stannic fluoride (I4/mmm), lithium interstitial, in the growth that favours it most
functional: r2SCAN+rVV10 with HSE06 band edges
remark: further charges may be stable
defect formation energy of the +1 charge state for E$_F$ at the valence band edge: -3.72 eV

half-Heusler GaPtTa, gallium-site carbon, in the growth that favours it most
functional: r2SCAN with HSE06 band edges
remark: further charges may be stable
defect formation energy of the +1 charge state for E$_F$ at the valence band edge: 4.69 eV
defect formation energy of the 0 charge state for E$_F$ at the valence band edge: 5.96 eV
defect formation energy of the -1 charge state for E$_F$ at the valence band edge: 6.86 eV
defect formation energy of the -2 charge state for E$_F$ at the valence band edge: 7.81 eV
defect formation energy of the -3 charge state for E$_F$ at the valence band edge: 8.90 eV

GaLa$_3$O$_6$ (Cmc2$_1$), lanthanum vacancy, site 8b at 0.19 0.39 0.04, in the growth that favours it most
functional: r2SCAN with HSE06 band edges
defect formation energy of the +3 charge state for E$_F$ at the valence band edge: 2.94 eV
defect formation energy of the +2 charge state for E$_F$ at the valence band edge: 3.17 eV
defect formation energy of the +1 charge state for E$_F$ at the valence band edge: 3.92 eV
defect formation energy of the 0 charge state for E$_F$ at the valence band edge: 4.99 eV
defect formation energy of the -1 charge state for E$_F$ at the valence band edge: 6.56 eV
defect formation energy of the -2 charge state for E$_F$ at the valence band edge: 8.59 eV

bismuth oxysulphide (I4/mmm), oxygen vacancy, in the growth that favours it most
functional: r2SCAN with HSE06 band edges
remark: further charges may be stable; By its imaginary polar vibration the perfect crystal would distort at 0 K, and these numbers are for the undistorted form
defect formation energy of the +2 charge state for E$_F$ at the valence band edge: -1.89 eV
defect formation energy of the 0 charge state for E$_F$ at the valence band edge: 1.14 eV